Calculated properties

| Compound | Space group | Theory | Elastic modulus C44 [GPa] | Poisson's ratio (Hill) | Empirically estimated Vickers hardness [GPa] | Polycrystalline longitudinal elastic wave velocity v_l [km/s] | Shear sound speed (polycrystalline) [km/s] | Debye temperature from elastic constants [K] |
|---|---|---|---|---|---|---|---|---|
| ordered In₀.₈Ga₀.₂N | I4̄m2, no. 119 | GGA-PBEsol | 86.65 | 0.318 | 8.950 | 5.709 | 2.950 | 402.3 |